DFT (LDA) gives Rh1 Ru1 Si2 Sr1 (I-4m2, tetragonal) (remark: doubtful: it includes the strain energy of another functional's geometry) a formation energy of -0.86 eV per atom.
hybrid DFT (HSE06) gives Cu3P (P63cm) a formation energy of -0.12 eV per atom. As measured, it has a formation enthalpy of -36.2 kcal/mol (298 K).